Calculated properties

1. CuTaSi (Pnma, No. 62), (001) surface: r²SCAN work function 4.49 eV
2. Sn8LiRb4TeBr3Cl16 (P1, No. 1): HSEsol volume 29.6 Å³/atom
3. Fe2Ga5Al (P21): r²SCAN density 6.54 g/cm³, energy above competing phases -1 meV/atom, cohesive energy 3.52 eV/atom
4. CrAlP2O2N4 (P21/m, No. 11): HSE06 theoretical band gap 3.94 eV
5. PbLa2S4 (I-42d): HSE06 theoretical least direct gap 3.08 eV, theoretical band gap with spin-orbit coupling 2.55 eV
6. SnRhSbO6 (Pc, No. 7), (11-2) surface: r²SCAN surface energy 1.43 J/m2
7. SrCaNi2H6 (P4/nmm): r²SCAN shear modulus 48 GPa, Young's modulus 118 GPa
8. LaMg2VN4 (P3121): r²SCAN electronic permittivity by r2SCAN 6.20